Computed values

We ran AM05 on zinc-blende SnGe (at p = 6 GPa) and found that its N(E$_{F}$) is 0.011 states/eV per atom. We ran DFT (PBEsol) on PbSnGe$_{2}$P$_{2}$As$_{2}$ (Cm) and found that its N(E) within ~0.4 eV of E$_{F}$ is 0.335 states/eV per atom. We ran r2SCAN meta-GGA on a nanosheet of Mo$_{3}$WSeTe$_{7}$ (remark: doubtful) and found that its electron work function is 4.58 eV. We ran DFT (PBEsol) on ZnCdSe$_{2}$ (R3m) (+1% equibiaxial strain in (0001)) and found that its mean atomic volume is 25.5 A^3/atom. When SnVO$_{4}$ (Pnc2) is calculated with DFT-LDA, the theoretical E$_{gap}$ is 0.00 eV. When LaPt3Ga2 (P6/mmm) (+1% biaxial strain in the (0001) plane) is calculated with r2SCAN meta-GGA, the mean atomic volume is 18.5 A^3/atom. When B$_{3}$AlP$_{4}$ (Cm) is calculated with HSE06@PBE, the theoretical min. direct gap is 1.597 eV. When Al$_{8}$Ni$_{4}$Co$_{3}$Rh (P4/mmm) (shear strain of +2.25% between the [110] and [001] directions) is calculated with DFT-LDA, the N(E) within ~0.4 eV of E$_{F}$ is 0.503 states/eV per atom, the energy difference ΔE with respect to the unstrained lattice is 2.568 meV/atom and the shearing stress (τ) is 3.185 GPa. We ran DFT (PBE) on Nb$_{2}$CaSrO$_{6}$ (P4/mmm) and found that its lowest optical phonon frequency at Γ (imaginary shown as negative) is -83.33 cm⁻¹. When PtCu$_{4}$Co$_{3}$ (P3m1) (+0.8% equibiaxial strain in (0001)) is calculated with DFT (PBEsol), the a-axis lattice constant is 2.574 Å, the lattice parameter c is 16.46 Å, the ρ is 11.01 g/cm3, the nearest-neighbor distance averaged over all atoms is 2.483 Å, the shortest Co nearest-neighbour distance is 2.377 Å and the d$_{max}$ from Co to its first coordination shell is 2.574 Å. When Rb$_{2}$P$_{3}$ (Fmmm) is calculated with r2SCAN meta-GGA, the formation energy from the elements is -0.57 eV atom⁻¹. We ran r2SCAN meta-GGA on SrNb2C2 (P2/m) (-2% biaxial strain in the (010) plane) and found that its a-axis lattice constant is 4.930 Å, its lattice parameter b is 3.309 Å, its lattice parameter c is 5.687 Å, its ρ is 5.776 g/cm3, its nearest-neighbor distance averaged over all atoms is 2.190 Å and its shortest C nearest-neighbour distance is 1.980 Å.